Computed values

CdSn3Cu2O6 (P4mm) was studied in PBE+D3 (remark: doubtful), where its largest spin moment on one atom equals 0.248 μB. Within rev-vdW-DF2, CdGe2I6 (P-3m1, no. 164) (+1% (0001) biaxial strain) (remark: doubtful) is found to have a mean electron mass of 0.64 electron masses. Within PET-OMat-S (machine-learned potential), In3Ga4P7 (R3m, no. 160) is found to have an elastic constant C44 of 33.93 GPa. Within rev-vdW-DF2, PtWSe4 (P2/m, no. 10) is found to have a lattice constant a of 5.554 Å, a lattice constant b of 3.547 Å, a lattice constant c of 6.572 Å, a density of 8.915 g/cm³, a mean distance to the nearest neighbour of 2.542 Å and a β of the conventional cell of 91.80 °.